compound	method	CBM effective mass [m_0]
CdI2-type SiS2	GGA-PBEsol	0.37